DFT results

Task: estimate the DFT (r2SCAN) result for RbKCl2F2 (Cmcm).
Answer: atomic volume 23.4 Å³ per atom

Q: What does HISS give for SnGe (F-43m)?
A: The atomic volume is 28.1 Å³ per atom.

Q: What does DFT-LDA give for Ba2ScTaO6 (P4/mmm)?
A: The atomic volume is 13.5 Å³ per atom.

Task: estimate the DFT-LDA result for IrSbTe (P213).
Answer: atomic volume 21.7 Å³ per atom